r2SCAN+rVV10 gives the band of the rock of CH3 bonded to C (mixed with the rock of CH2 bonded to C and N; the lower in wavenumber of 2 such; one mode per cell) at the reacting site after the step O-H* + Hf(NEtMe)4 → O-Hf(NEtMe)3* + HNEtMe on Ge(100)-(2×1) with coadsorbed OH and H (one pair per dimer, all OH along one edge of the dimer row) (1.3 nm² cell) (remark: not checked against measurements; the product may have lower forms) an IR band intensity per simulation cell (electric field along the surface normal) of 0.0 km/mol. r2SCAN on r2SCAN+rVV10 geometries gives a C atom (in C4H12InN2; bonded to 3 H and N; C-N 1.46 Å; one of 2 alike) of the adsorbed product of the step O-H* + In(NMe2)3 → O-In(NMe2)2* + HNMe2 on hydroxylated (0001) surface of wurtzite ZnO with 5.6 bridging OH groups per nm² (coverage 0.92 per nm²) (remark: the slab has an unscreened polarization field; the product may have lower forms) a Q_Bader of C (ground state) of 0.31 e, a final-state partial charge on C from Bader analysis, including the charge of the core hole of -0.78 e, an extra electrons in the adsorbate's Bader volumes with the core hole relative to the ground state (overestimate of charge transfer) of 0.17 and an initial-state ΔBE(C 1s) range across like atoms (max − min) of 0.05 eV. RPBE predicts that an isolated Cu adatom on Zn(0001) (remark: the same calculation in r2SCAN+rVV10 missed its lab check on barriers) has a minimum activation energy for surface diffusion by hopping of 0.059 eV and an exchange diffusion barrier with a surface atom of 0.323 eV. RPBE//rev-vdW-DF2 predicts that the reaction SiHCl3* → SiHCl2* + Cl* on Si-terminated CoSi2(111) precovered with 2.7 Me-amd per nm² (1.49 nm² cell, Me-amd: N,N'-dimethylacetamidinate) (remark: the layer has a lower arrangement that the search missed; the barrier may be too low, as DFT didn't follow the whole path; the reactant is unbound in this method, so this means little) has a forward barrier E_a,fwd, referenced to the adsorbed reactant of 1.19 eV. DFT-PBEsol gives diffusion of Ti along the (11-23)[1-100] symmetric tilt GB in hcp Ru (remark: the same calculation in r2SCAN missed its lab check) a segregation energy, E_seg, with respect to the most stable bulk site in Ru (negative for attraction) of -0.86 eV. DFT (r2SCAN) predicts that Si_P substitutional defect at a 30° Shockley partial with P core in aluminum phosphide (F-43m) (Burgers vector 1/6⟨112⟩, line along ⟨110⟩, glide plane (111), core structure: glide set, with its core atoms paired along the line, one defect per 15.5 Å of line) (remark: this method missed its lab check in Si; the clean dislocation would itself be charged; includes the potential of a charged line, which depends on the cell) has a defect–dislocation binding energy for q = -1, positive for attraction of 1.15 eV. harmonic transition-state theory on RPBE//rev-vdW-DF2 predicts that the reaction Ru(dmbd)(CO)3* → Ru(dmbd)(CO)2* + CO* on Al-terminated RuAl(100) precovered with 1.2 dmbd per nm² (1.61 nm² cell, dmbd: 2,3-dimethylbutadiene) (remark: the barrier may be far too high, as the path may not begin at the reactant's lowest pose; the saddle has no imaginary mode on a rigid slab; may be too fast, as any rise to the separated fragments isn't counted; the reactant is unbound in this method, so this means little) has a log10(k_1/s⁻¹), forward step, T = 200 °C of -5.5, a log10(k_1/s⁻¹), forward step, T = 300 °C of -2.6 and a log10(k_1/s⁻¹), forward step, T = 400 °C of -0.6. hybrid DFT (HSE06) predicts that F on O's site next to N on O's site in rutile GeO2 (P42/mnm) (charge +1, spin 1/2, about C2v symmetry, nucleus: Ge with 5 O at 1.86 to 1.88 Å and 1 N at 1.97 Å, 1.97 Å from the atom with the most spin) (remark: the isotropic part lacks core polarization) has a ⁷³Ge isotropic HF parameter a of 12.5 MHz and a uniaxial part (A∥ − A_iso)/2 of the Ge-73 hyperfine tensor of 0.41 MHz. RPBE on r2SCAN geometries predicts that the recoil ejection of O from the surface of fluorinated bixbyite-type In2O3(111) with a bridging F density of 3.4 nm⁻² (kick along the outward normal to the O atom, which has 3 O-In bonds to the surface and lies 0.63 Å below the highest atom, 1.78 nm² cell at 0 K) (remark: not checked against measurements) has an unrelaxed removal energy of neutral O (all atoms fixed) of 5.55 eV. r2SCAN on HSE06 geometries gives Zr on Si's site next to interstitial F in α-quartz SiO2 (P3221) (charge 0, spin 1/2, about C1 symmetry, nucleus: O with 1 Si at 1.67 Å and 1 Zr at 2.16 Å, with the most spin) (remark: in a test radical the isotropic part was over 25% off the all-electron value) a ¹⁷O hyperfine coupling (A_xx + A_yy + A_zz)/3 of -85.4 MHz and an anisotropic ¹⁷O hyperfine coupling constant b (A∥ = a + 2b) of -114 MHz. HISS gives a substitutional Tc impurity in carbon (Fd-3m) (net spin 1 μB at charge 0 and 0 μB at charge -1) (remark: such values missed their lab check) a Franck–Condon shift d_FC in charge state 0, from the geometry of charge state -1 of 0.03 eV, a Huang-Rhys parameter for charge state 0, from the relaxed geometry of charge state -1 of 0.31, an effective phonon energy at charge 0, 0/-1 configuration coordinate of 90 meV, a Franck–Condon shift d_FC in charge state -1, from the geometry of charge state 0 of 0.03 eV, a Huang-Rhys parameter for charge state -1, from the relaxed geometry of charge state 0 of 0.32 and an effective phonon energy at charge -1, 0/-1 configuration coordinate of 92 meV. optB88-vdW//rev-vdW-DF2 gives the reaction RhCp(CO)2* → RhCp(CO)* + CO* on Rh(211) (remark: the same calculation in rev-vdW-DF2 missed its lab check; the path may not begin at the reactant's pose; it probably has a faster way to split) a saddle-point energy with respect to the gaseous reactant of -4.48 eV. ωB97M-V/SMD//B3LYP-D4 gives the aqueous cleavage of the Si-Si bond of SiH(SiH3)2-SiH3 (a cluster model of silicon) by OH⁻ (2 further explicit waters, etchant at 1 mol/L, associative path) (remark: this method missed its lab check) an effective activation Gibbs energy at 25 °C (maximum rise above the lowest preceding minimum, reactants included) of 47.7 kJ/mol, a decadic logarithm of the Eyring–Polanyi rate per bond in s⁻¹ at 25 °C with etchant at 1 mol dm⁻³ of 4.4 and a log k_2 (Eyring, per bond, k_2 in M⁻¹ s⁻¹, 25 °C, infinite dilution) of 4.4. DFT (r2SCAN) predicts that a Zn atom (bonded to 4 O; 3.60 Å from the defect) at an O vacancy with one H 3.9 Å away (charge -1; as H on metal; the missing O was bonded to 1 Ga and 3 Zn; the metals nearest to the vacant site are Zn at 1.5 Å, Zn at 1.6 Å, Zn at 1.8 Å, Zn at 2.0 Å and Zn at 3.3 Å) in amorphous GaZnO_x (Ga/Zn = 1/2) (remark: not checked against measurements; a learned potential made the glass; metals trap two of the electrons, and in HSE06 such forms are almost never as stable as charge +1; without the cell's charged background, about 0.2 eV higher per unit of positive charge; with the core hole its sign may differ) has a Zn 1s binding energy shift in the initial-state approximation, relative to the Zn mean in the pristine film of 0.24 eV and an initial-state Zn 1s core-level shift (CLS) from the same atom's binding energy in the pristine structure of 0.10 eV. PBE0-D3(BJ)//ωB97X-D3(BJ) gives the gas-phase ion-pair formation e⁻ + MoCl5(py) → MoCl5⁻ + pyridine⁺ + e⁻ (py: pyridine) (remark: not checked against measurements) an E_th (thermochemical, 0 K) of 5.97 eV. HSE06 + transition-state theory with a kT/h prefactor predicts that missing O atom near the interface of amorphous HfO2 with amorphous SiO2 (0.3 Å into the amorphous SiO2 from interface 2, total charge +1, reaction: H in the O vacancy → the vacancy + H on a nearby anion) (remark: one path at one site in one model; not checked against measurements) has a decadic logarithm of the forward rate constant in 1/s, corrected for zero-point energy, at 125 °C of -15.8 and a decadic logarithm of the forward rate constant in 1/s, corrected for zero-point energy, at 400 °C of -3.8. r2SCAN+rVV10 gives the reaction Si2H5* → SiH2* + SiH3* (decomposition of an adsorbed fragment; the group's SiH3 moves to a surface Si atom that is two bonds from its site, and its Si atom bonds to a surface Ge atom that is two bonds from its site) at the two atoms of one dimer (Si-Si2H5 and Si-H) on otherwise clean Si0.5Ge0.5(001)-(2×1) strained to the Si lattice constant (−2.0%) (2.36 nm² cell) (remark: one random arrangement of the alloy; the reference surface isn't in its lowest form) a d(Si–Si) at the TS (bond formed) of 3.00 Å, a d(Si–Ge) at the TS (bond formed) of 2.76 Å, a transition-state interatomic distance of the Si–Si bond broken in the reaction of 3.27 Å and a lower bound on the imaginary frequency of the transition state of 143 cm^-1. RPBE//rev-vdW-DF2 gives CH4 adsorbed on Al-terminated Al3Ti(110) precovered with 8.6 CH3 per nm² (1.4 nm² cell) (remark: the same calculation in rev-vdW-DF2 missed its lab check on clean surfaces; the surface itself rearranges; the layer rearranges into a lower form than its reference; an adsorbed state may be short-lived; the layer has a lower arrangement that the search missed; the layer is metastable) an adsorption energy (negative values indicate binding) of 0.05 eV and an adsorption energy relative to that on the clean surface (positive = destabilized) of 0.01 eV. DFT (LDA) gives antipolar orthorhombic (Pbca) Hf0.5Zr0.5O2 with Be on 3.12% of the cation sites and compensating vacancies on 1.56% of the O sites (clamped to the polar phase's (001) plane at 0% biaxial strain, in its own lowest orientation, one quasi-random Zr16Hf15BeO63 cell) (remark: not checked against measurements) a shortest edge length of the pseudo-cubic unit cell of 4.971 Å, an intermediate pseudocubic lattice parameter of 4.995 Å and a longest pseudocubic lattice parameter of 5.191 Å. LAK with a full core hole on r2SCAN geometries gives an O atom (neighbours In at 2.17 Å (which has 6 O), In at 2.19 Å (6 O), In at 2.35 Å (6 O), In at 2.40 Å (5 O); 3.86 Å from the defect) at an O vacancy (charge 0; the missing O was bonded to 4 In; nearest metals In at 1.8 Å, In at 2.0 Å, In at 2.4 Å, In at 2.7 Å and In at 3.6 Å) in a-InGaZnO (In:Ga:Zn = 4:1:1) (1 eV broadening, energy scale calibrated to ZnO's measured peak) (remark: such values missed their lab check; a learned potential made the glass; it may ionize in a larger cell) a rising-edge energy at 0.25 Mb in the O K-edge absorption spectrum of 531.22 eV, a spectral centroid E_c of the oxygen K-edge absorption in the range 528 to 548 eV of 537.49 eV, a photon energy of the 1st of 2 absorption maxima at the oxygen K edge of 533.2 eV and an absorption peak position E_peak at the O K edge (peak 2 of 2) of 536.9 eV. r2SCAN on HSE06 geometries gives Ag on Hf's site in HfZrO4 (Pc) (polar orthorhombic phase, Hf and Zr in alternate (001) planes, charge 0, spin 1/2, about C1 symmetry, nucleus: Hf with 8 O at 2.04 to 2.69 Å, 2.69 Å from the atom with the most spin) a Voronoi spin population of the atom of -0.008 electrons. optB88-vdW//rev-vdW-DF2 gives MoO2F2 on Al-precovered Mo(110) (14.3 Al/nm²) (1.12 nm² cell) (remark: the same calculation in rev-vdW-DF2 missed its lab check on clean surfaces; an adsorbed state may be short-lived; it may split as it lands) an adsorption energy (negative values indicate binding) of -3.51 eV and an adsorption energy relative to that on the clean surface (positive = destabilized) of 0.57 eV. r2SCAN+rVV10//rev-vdW-DF2 predicts that the reaction Hf(CH3O)(MeCp)2(CH3)(NH2)* + H* → Hf(CH3O)(MeCp)2(NH2)* + CH4* on Hf/N-terminated HfN(100) (remark: the same calculation in rev-vdW-DF2 missed its lab check; a lower path, on which other bonds change too, may exist; further bonds break past the saddle) has a reaction barrier referenced to the separately adsorbed reactants of 2.21 eV. DD-r2SCAN predicts that Hg substituting for Ti in tetragonal strontium titanate (net spin 1 μB at charge +1 and 0 μB at charge 0, in a metastable form at charge +1) (remark: one charge is never the lowest (negative U); depends on the cell's size; may include a distortion of the host itself; such values missed their lab check) has a vertical emission energy for radiative electron capture at charge state +1 of 1.37 eV, a vertical defect-to-conduction-band transition energy, initial charge 0 of 3.44 eV, a photon energy of vertical emission on hole capture at charge 0, if radiative of 0.31 eV and a vertical optical transition energy for hole ionization at q = +1 of 2.38 eV. r2SCAN + Landauer transport predicts that W substituting for Cu at the Σ5 (310)[001] symmetric tilt grain boundary in θ-CuAl2 (2.2 solute atoms per nm²) (remark: this method missed its lab check on pure metals' clean boundaries; may include another fault beside the boundary; the solute changed the boundary's structure; may not be converged) has an added area-specific resistance vs. the undoped boundary of 0.704 fΩ m², a specific resistance of 1.21 fΩ m², a 1 − T̄ (T̄ = mean electron transmission probability) of 52.7 % and an areal Landauer conductance of 0.4368 ×10¹⁵ S/m². PW6B95-D3(BJ)//ωB97X-D3(BJ) predicts that the gas-phase reaction Ru(EtCp)(dmpd) + SiH(NH2)3 → RuH(EtCp) + Si(NH2)3(CH(C(CH2)(CH3))2) (second reactant: a molecular model of a hydride on nitride; surface modeled: silicon nitride; dmpd: 2,4-dimethylpentadienyl) (remark: not checked against measurements) has a H(products) − H(reactants) at 298 K of 292.8 kJ/mol. HSE06 on r2SCAN geometries predicts that an O atom (bonded to 3 In at 2.04 to 2.12 Å) (the higher in coupling of 2 such) in amorphous InZnO_x (In/Zn = 2/1) (defect-free, quenched sample 3) (remark: such values missed their lab check; a learned potential made the glass) has a C_Q(¹⁷O) of 4.30 MHz. DFT (r2SCAN) gives an O atom (bonded to 2 In and 1 Ga; 3.97 Å from the defect) at an O vacancy (charge +2; the missing O was bonded to 1 In and 2 Ga; nearest metals Ga at 2.1 Å, In at 2.1 Å, Ga at 2.2 Å, Ga at 2.6 Å and Ga at 3.4 Å) in amorphous InGaO_x (In/Ga = 1/2) (remark: such values missed their lab check; a learned potential made the glass) a C_Q(¹⁷O) of 5.33 MHz and a quadrupolar asymmetry parameter η_Q of 0.28. DFT-PBEsol predicts that the band of the wag of SiH2 bonded to C and Ge (mixed with the rock of CH3 bonded to Si; Si-C stretch of CH3 bonded to Si; one mode per cell) at the reacting site after the step SiH3CH3(g) → SiH2CH3* + H* (at neighbouring atoms of two dimers in one row (bare Ge and bare Ge)) on clean (2 × 1) Si(001) surface (2.4 nm² cell) (remark: not checked against measurements; the product may have lower forms; rough, from few k-points) has an IR intensity per cell summed over both in-plane directions of 12 km/mol. r2SCAN+rVV10 predicts that the reaction NH3 → NH2* + H* (dissociative adsorption) on clean (111) surface of Ag (1.15 nm² cell) (remark: this method missed its lab check on barriers) has an activation energy with respect to the adsorbed reactant of 2.19 eV, a TS energy vs. separated reactants of 1.60 eV and an activation energy of the reverse reaction of 0.82 eV. DFT (r2SCAN) predicts that Ru replacing Al at the Σ3 (112) symmetric tilt boundary about [1-10] in Cu3Au-type Al3Sc (substituting on the most open Al site, one solute atom per 1.64 nm²) (remark: not checked against measurements) has a bulk-to-segregation-site energy difference for the solute, substitutional in bulk Al3Sc as reference (negative = exothermic segregation) of 0.54 eV. ωB97M-V/C-PCM//B3LYP-D4 gives the solution-phase reaction H2O + Si(OH)3(OGeF3) → Si(OH)4 + GeF3(OH) (solvent: water) (undissociated molecules at 1 mol/L in pure water, no explicit solvent) (remark: checked against only a few measurements) a free-energy change ΔG from reactants to products at 25 °C of -5.4 kJ/mol.